Computed values

Crystal, Space group, System, Functional, Remark, Calculated minimum direct energy gap [eV], measured
monoclinic ordered In0.625Ga0.375Te, C2, under biaxial strain of +0.8% in the (100) plane, HSE06@PBE, -, 0.846, -
rhombohedral ordered Ge0.5Sn0.5AlO3, R3, -, DFT-PBEsol, -, 1.895, -
monoclinic ordered Hf0.25Zr0.25Ti0.5O2, Pm, shear strain of +3% between the [001] and [010] directions, DFT-PBEsol, -, 3.427, -
Ge3Si3N8, C2, -, DFT (LDA), -, 2.890, -
wurtzite AlP, P63mc, -, PBE0, -, 3.939, AlP (phase not stated): smallest direct gap 3.62 eV (77 K)
rhombohedral As1 Li2 Nb1 O6, R-3, -, DFT-PBE, -, 2.874, -
trigonal ordered In0.5Al0.5P0.5As0.5, P3m1, under biaxial strain of -0.8% in the (0001) plane, GW (G₀W₀@LDA), -, 0.864, -
tetragonal O6 Pb2 Sn1 Ti1, P4mm, at a pressure of 12 GPa, GW (G₀W₀@PBE), -, 3.670, -
trigonal Al1 Ba1 Ge1 H1, P3m1, "ε_[0001] = -0.75%, uniaxial", PBE0@PBE, -, 2.177, -
NbSeI2, -, "sheet, +2.4% biaxial strain in its plane", DFT-HSE06, -, 1.533, -
rhombohedral Ca1 Co2 O6 Sn1, R32, -, PW91, doubtful: the gap is so narrow that the bands may be crossed or inverted, 0.277, -
hexagonal Ba1 Cl2, P-62m, -1.5% axial strain along [11-20] at fixed cross-section, DFT (LDA), -, 4.255, -
InAlBN3, P3m1, on the lattice of GaAlBN3, DFT (LDA), -, 1.632, -
cubic O6 Sn1 Sr2 Zr1, Fm-3m, -, AM05, -, 4.076, -
tetragonal Ca1 Hf2 O6 Pb1, P4/mmm, at a pressure of 3 GPa, GW (G₀W₀@PBE), -, 4.035, -
orthorhombic Ga1 In1 N3 Sc1, Imm2, "+2.4% biaxial strain in (001), no Poisson relaxation", B3LYP, -, 2.762, -